- monoclinic CeO6Se2 (P21/c, monoclinic): r²SCAN electron occupation of the 2p subshell per oxygen atom 4.8, centre of gravity of the occupied O 2p states with respect to the top of the valence band -2.51 eV
- monoclinic In4Ni3 (C2/m, monoclinic): r²SCAN electron occupation of the 3d subshell per nickel atom 8.9, occupied Ni 3d band center relative to the Fermi level -1.66 eV, electron occupation of the 5s subshell per indium atom 1.2, occupied In 5s band center relative to the Fermi level -5.53 eV, electron occupation of the 5p subshell per indium atom 2.1, occupied In 5p band center relative to the Fermi level -3.41 eV
- triclinic C24H22CuN4O8 (P-1, triclinic): r²SCAN+rVV10 electron occupation of the 2p subshell per nitrogen atom 3.6, centre of gravity of the occupied N 2p states with respect to the top of the valence band -5.72 eV, electron occupation of the 1s subshell per hydrogen atom 0.6, centre of gravity of the occupied H 1s states with respect to the top of the valence band -6.31 eV, electron occupation of the 3d subshell per copper atom 9.3, centre of gravity of the occupied Cu 3d states with respect to the top of the valence band -2.26 eV
- triclinic H2I7Mn2 (P1, triclinic): r²SCAN+U+rVV10 electron occupation of the 3d subshell per manganese atom 5.3, occupied Mn 3d band center relative to the Fermi level -4.12 eV, electron occupation of the 1s subshell per hydrogen atom 0.7, occupied H 1s band center relative to the Fermi level -5.19 eV, electron occupation of the 5p subshell per iodine atom 5.3, occupied I 5p band center relative to the Fermi level -1.89 eV